gaseous Al2Cl6⁺, doublet, cation of: aluminium trichloride dimer; ωB97X-D3(BJ); algebraically smallest Hirshfeld charge of an individual aluminum atom: 0.47 e; most positive Hirshfeld charge on a single Al atom: 0.50 e; algebraically smallest Hirshfeld charge of an individual chlorine atom: -0.13 e; most positive Hirshfeld charge on a single Cl atom: 0.11 e; minimum stockholder (Hirshfeld) spin population at an individual Al atom: 0.00; maximum Hirshfeld spin population ρ_s(Al): 0.01